compound  space group  case  theory  strain energy [meV per atom]  tension-positive uniaxial stress [GPa]
Mg2Si  Fm-3m  -1.6% uniaxial strain along [111]  DFT (PBE)  2.044  -1.828